compound; symmetry; theory; formation enthalpy [eV per atom]
Mo13 Ti3; No. 38; r2SCAN; -0.10